HSE06 gives CuGePS [R3m, #160] (+1.12% shear deformation between [1-100] and [11-20]) (remark: without LO-TO splitting) a highest phonon wavenumber at q = 0 (without LO–TO splitting) of 426 cm-1. r2SCAN gives Zr2Hf [P6/mmm, #191] (-1% (0001) biaxial strain) a frequency of the lowest Γ-point optical mode (negative values denote imaginary frequencies) of 102.2 cm-1.